vdW-DF-cx run on MoW5 [C2/m, no. 12] (remark: doubtful: it includes the strain energy of another functional's geometry) finished: energy of formation = 0.00 eV/atom